Calculated properties

Within GGA-PBEsol, tetragonal Cr₁₂GaSn₂ (#87) is found to have a density of states within about 0.4 eV of the Fermi level of 0.693 states/eV per atom, a shear modulus (Hill average) of 116.1 GPa, a Young's modulus (Hill average) of 298.4 GPa, an elastic constant C11 of 380.2 GPa, an elastic constant C12 of 144.9 GPa and an elastic constant C13 of 160.7 GPa.
Within r2SCAN+SOC, cubic V₃Co (#223) is found to have a density of states within about 0.4 eV of the Fermi level of 0.935 states/eV per atom.